Computed values

We ran DFT-r2SCAN on a (0001)-oriented surface of palladium tin selenide (Pd$_{2}$SnSe$_{3}$) (P-3m1) (10.0 Å film) and found that its density of states within about 0.2 eV of the Fermi level is 0.606 states/eV per atom.
When a (100)-oriented surface of scandium nickel germanide (ScNi$_{2}$Ge$_{2}$) (I4/mmm) (3.9 Å film) is calculated with DFT-HSE06, the density of states within about 0.2 eV of the Fermi level is 0.366 states/eV per atom.
When a (001)-cut slab of intermetallic Ta$_{4}$Mo (about 8 Å thick ({100} on the underlying cubic axes), with V for the outermost Ta) is calculated with DFT-PBEsol, the density of states within about 0.2 eV of the Fermi level is 1.031 states/eV per atom.
We ran rev-vdW-DF2 on intermetallic AgCu$_{2}$ (I4/mmm) and found that its density of states within about 0.2 eV of the Fermi level is 0.286 states/eV per atom and its mean Fermi velocity is 10.39 10⁵ m/s.
We ran DFT-PBEsol on intermetallic MnFe$_{2}$(001) (Fmmm) (6.0 Å film) and found that its density of states within about 0.2 eV of the Fermi level is 1.389 states/eV per atom, its spin polarisation near the Fermi level is 14.17 % and its largest spin moment on one atom is 2.127 μB.
When the (10-10) surface of Y3CoAl3Sn2 (P-62m) (6.2 Å film) is calculated with rMS-RPBEl (remark: doubtful), the density of states within about 0.2 eV of the Fermi level is 0.695 states/eV per atom.
When the (10-11) surface of Ag2CuAl2 (R-3m) (7.4 Å film) is calculated with DFT-r2SCAN, the density of states within about 0.2 eV of the Fermi level is 0.345 states/eV per atom.
We ran r2SCAN+SOC on intermetallic LaPtPdGa$_{2}$(100) (P4/nmm) (6.5 Å film) and found that its density of states within about 0.2 eV of the Fermi level is 0.531 states/eV per atom.